DFT results

tetragonal Ti3Tc2Ag7 in P4/mmm
functional: PBEsol
calculated band gap: 0.0 eV